Calculated properties

According to DFT-r2SCAN, KBa6TaSi6F42 (R-3) has a B_0 of 42 GPa. At the DFT-r2SCAN level, Sc5AgIn2 (Cmmm) shows a shear modulus of 38 GPa and a Young's modulus of 98 GPa. At the DFT-PBEsol level, Pd11Se10 (P4/mmm, #123) shows a ΔE_f of -0.31 eV per atom. At the DFT-r2SCAN level, Au7Hf2Y (P4/mmm, #123) shows a ΔE_f of -0.60 eV per atom. According to DFT-r2SCAN, Ca4Tc5O20 (I41/a) has a shear modulus of 29 GPa and a Young's modulus of 76 GPa. At the DFT-HSE06 level, RbYSe2 (R-3m) shows a theoretical minimum direct energy gap of 3.63 eV and a theoretical band gap including spin-orbit coupling of 2.66 eV. At the DFT-r2SCAN level, a PdMgBr6(0001) slab (P-31c, #163) shows a specific surface energy of 0.03 J m-2. According to DFT-r2SCAN, Ni2Pt7 (P-31m) has a ΔE_f of -0.09 eV per atom. According to DFT-r2SCAN, Sc8ThGe2S8 (C2) has a shear modulus of 55 GPa and a Young's modulus of 136 GPa. According to DFT-r2SCAN, Rb2CaMgF6 (P4/mbm) has a net spin moment of 0.00 μB/atom. At the DD-RSH-CAM with spin-orbit coupling level, Sn4PbBa3O12 (R3m, #160) shows a theoretical band gap of 3.77 eV. At the DFT-r2SCAN level, the neutral point defect V(Li) in In5Rh6Li (C2/m, #12) shows a net magnetic moment of the vacancy supercell relative to the pristine supercell of 0.00 Bohr magnetons.